HSE06-D3//r2SCAN+rVV10 predicts that HCl adsorbed on fluorinated monoclinic ZrO2(001), with 7.5 bridging F per nm² (coverage 0.93 per nm², reacted: split into Cl (on Zr) and H (on O), 1 Cl-H bond opened) (remark: not checked against measurements) has a ΔE_ads, reactive, from the gas phase (exothermic < 0) of -1.33 eV.

vdW-DF2 predicts that NF₃ on an otherwise clean Ru(0001) surface (coverage 0.99 per nm², reacted: split into N (on Ru) and 3 × F (on Ru), 3 F-N bonds opened) (remark: the same calculation in r2SCAN+rVV10 missed its lab check; other products may be lower) has a ΔE_ads, reactive, from the gas phase (exothermic < 0) of -7.25 eV.

vdW-DF2 predicts that ZnEt2 adsorbed on bare Mo(110) (coverage 0.89 per nm², reacted: split into ZnC2H5 (on Mo) and C2H5 (on Mo), 1 Zn-C bond opened) (remark: the same calculation in r2SCAN+rVV10 missed its lab check; other products may be lower) has a ΔE_ads, reactive, from the gas phase (exothermic < 0) of -1.60 eV.

RPBE-D3//r2SCAN+rVV10 predicts that Cl₂ on a Si(100)-(2×1) slab whose dimers each hold one OH and one H, with all OH on the same side of the row (coverage 0.85 per nm², reacted: split into 2 × Cl (on Si), 1 Cl-Cl bond opened) (remark: not checked against measurements; other products may be lower) has a ΔE_ads, reactive, from the gas phase (exothermic < 0) of -3.44 eV.

RPBE-D3//r2SCAN+rVV10 gives Hf(NMe2)4 adsorbed on hydroxylated wurtzite ZnO(10-10), with 3.0 terminal OH, 3.0 bridging OH and 3.0 H2O per nm² (coverage 0.75 per nm², reacted: HfC8H25N4 (with H from the surface, on O)) (remark: not checked against measurements; other products may be lower) a ΔE_ads, reactive, from the gas phase (exothermic < 0) of -2.28 eV.

HSE06-D3//r2SCAN+rVV10 predicts that 1,3-dimethylimidazol-2-ylidene adsorbed on α-cristobalite SiO2(101) with 4.9 single silanols per nm² (coverage 0.61 per nm², reacted: C5H9N2 (with H from the surface, unbound)) (remark: the same calculation in r2SCAN+rVV10 missed its lab check) has a ΔE_ads, reactive, from the gas phase (exothermic < 0) of -1.73 eV.

RPBE-D3//r2SCAN+rVV10 predicts that HfCl4 adsorbed on fluorinated α-Al2O3(1-102), with 8.2 terminal F and 8.2 bridging F per nm² (coverage 0.82 per nm², reacted: split into HfCl3 (on F) and Cl (on Al), 1 Hf-Cl bond opened) (remark: not checked against measurements; the surface is metastable, as it has a lower form; other products may be lower) has a ΔE_ads, reactive, from the gas phase (exothermic < 0) of -1.77 eV.

r2SCAN+rVV10 gives SiCl₄ on clean amorphous HfO₂ (coverage 0.84 per nm², reacted: split into SiCl2 (on O) and 2 × Cl (on Hf), 2 Si-Cl bonds opened) (remark: not checked against measurements; one small patch, and a learned potential made the glass; other products may be lower) a ΔE_ads, reactive, from the gas phase (exothermic < 0) of -3.28 eV.

RPBE gives HCl adsorbed at the bare (100) facet of TiN (coverage 0.86 per nm², reacted: split into Cl (on Ti) and H (on Ti), 1 Cl-H bond opened) (remark: the same calculation in r2SCAN+rVV10 missed its lab check) a ΔE_ads, reactive, from the gas phase (exothermic < 0) of -0.95 eV.

r2SCAN+rVV10 gives imidazole adsorbed on W(110), with half a layer of O in threefold hollows (2×1) (coverage 0.88 per nm², reacted: split into C3H3N2 (on W) and H (on W), 1 C-H bond opened) (remark: not checked against measurements; other products may be lower) a ΔE_ads, reactive, from the gas phase (exothermic < 0) of -2.46 eV.

rev-vdW-DF2//r2SCAN+rVV10 gives SiCl₄ adsorbed at the bare (110) facet of InAs (coverage 0.64 per nm², reacted: split into SiCl3 (on As) and Cl (on In), 1 Si-Cl bond opened) (remark: the same calculation in r2SCAN+rVV10 missed its lab check; other products may be lower) a ΔE_ads, reactive, from the gas phase (exothermic < 0) of -1.06 eV.

RPBE-D3//r2SCAN+rVV10 predicts that atomic H adsorbed on Ge(110), with one H on each top Ge atom (coverage 0.74 per nm², reacted: H2 (with H from the surface, unbound)) (remark: not checked against measurements; other products may be lower) has a ΔE_ads, reactive, from the gas phase (exothermic < 0) of -1.66 eV.

vdW-DF2 predicts that CoCp2 adsorbed on bare Co(0001) (coverage 1.19 per nm², reacted: split into CoC10H8 (on Co) and 2 × H (on Co), 2 C-H bonds opened) (remark: the same calculation in r2SCAN+rVV10 missed its lab check; other products may be lower) has a ΔE_ads, reactive, from the gas phase (exothermic < 0) of -0.51 eV.

ωB97M-V//r2SCAN+rVV10 gives GaN(0001) with three F for every four top Ga atoms and adsorbed SiH₄ (coverage 0.95 per nm², reacted: split into SiH3 (on F) and H (on Ga), 1 Si-H bond opened) (remark: not checked against measurements; the slab has an unscreened polarization field; other products may be lower) a ΔE_ads, reactive, from the gas phase (exothermic < 0) of -1.42 eV.

RPBE-D3//r2SCAN+rVV10 gives HCl adsorbed on GaAs(110), with one OH on each top Ga and one H on each top As (coverage 0.74 per nm², reacted: split into Cl (on Ga) and OH2 (with OH from the surface, unbound), 1 Cl-H bond opened) (remark: not checked against measurements; the surface is metastable, as it has a lower form) a ΔE_ads, reactive, from the gas phase (exothermic < 0) of -1.29 eV.

HSE06-D3//r2SCAN+rVV10 predicts that HfI₄ adsorbed on amorphous Si₃N₄ with 4.3 NH₂ and 4.3 NH per nm² (coverage 0.86 per nm², reacted: split into HfI3 (on N) and I (on Si), 1 Hf-I bond opened) (remark: not checked against measurements; one small patch, and a learned potential made the glass; the surface is metastable, as it has a lower form; other products may be lower) has a ΔE_ads, reactive, from the gas phase (exothermic < 0) of -2.78 eV.